DFT results

When Mg2CdSe3 (Cc, #9) is calculated with HSE12, the mean electron mass is 0.19 m_e.
We ran DFT-PBEsol on Ti2RuNiSb2 (I-42d, #122) and found that its mean electron mass is 0.99 m_e.
When ordered K0.5Na0.5Ta0.5Nb0.5O3 (Pmmm, #47) is calculated with rSCAN, the mean electron mass is 0.42 m_e.
We ran rVV10 on ordered ScSbSe1.5Te1.5 (Cm, #8) and found that its mean electron mass is 0.39 m_e.
We ran r²SCAN+rVV10 on YMn3Al2Ga2O12 (C2/m, #12) (remark: not the ground state; doubtful) and found that its mean electron mass is 9.19 m_e.
We ran DFT-r2SCAN on ordered Cd0.75Zn0.25S0.25Te0.75 (Amm2, #38) and found that its mean electron mass is 0.11 m_e.
When LiCuAlGaSe4 (I-4) is calculated with SCAN+rVV10, the mean electron mass is 0.19 m_e.
When ZnInAsSe (R3m, #160) is calculated with r²SCAN+SOC, the mean electron mass is 0.06 m_e.
We ran M11-L on ordered CdGeP1.5As0.5 (C2, #5) and found that its mean electron mass is 0.08 m_e.
When ordered K0.5Na0.5HgBr3 (R-3, #148) is calculated with HSE12+SOC, the mean electron mass is 0.50 m_e.
We ran r²SCAN+D3(BJ) on a free-standing 2D crystal of ordered TlOCl0.5Br0.5 (Pmm2, #25) (3 layers) and found that its mean electron mass is 0.28 m_e.
We ran DFT (LDA) on Li2BaSrBi2 (P-3m1) and found that its mean electron mass is 0.30 m_e.